Calculated properties

At the r2SCAN+rVV10 level, a surface N atom (bonded to 2 H and Al, and to Zr of the adsorbate; accepting an H bond from N, donating an H bond to Cl, donating an H bond to N; level with the adsorbate-free surface's top heavy atom; one of 3 alike) beside intact adsorbed ZrCl4 on AlN(0001) with NH2 (θ = 3/4) and NH3 (θ = 1/4) coadsorbed on separate top-layer Al atoms (coverage 1.00 × 10¹⁴ cm⁻²) (remark: the slab has an unscreened polarization field) shows a bond length N-H of 1.02 Å, a bond length N-Al of 1.88 Å, a bond length N-Zr (to the adsorbate) of 2.42 Å, a hydrogen-bond length from H to its acceptor (accepted from N) of 2.39 Å, a hydrogen-bond length from H to its acceptor (donated to Cl) of 2.50 Å and a hydrogen-bond length from H to its acceptor (donated to N) of 2.29 Å. According to r2SCAN with semicore states, a Zn atom (bonded to 5 O at 1.96 to 2.17 Å) in amorphous mixed oxide of indium, gallium and zinc in the atomic proportions 5:1:6 (melt-quench model no. 3, without defects) (remark: such values missed their lab check; a learned potential made the glass; the sign means little, as η is near 1) has a quadrupole coupling C_Q of ⁶⁷Zn of 25.7 MHz.